As-doped (10^20.2 cm⁻³) ZnTe alloyed with 10% CdTe and grown at 1000 °C with an anion share of 0.25 by r2SCAN -> log₁₀(p/cm⁻³) 20.20, log10(compensating charge concentration [cm^-3]) 16.36
monoclinic indium zinc sulfide(001) surface in P2_1/m by r2SCAN+rVV10 -> ionization energy 7.06 eV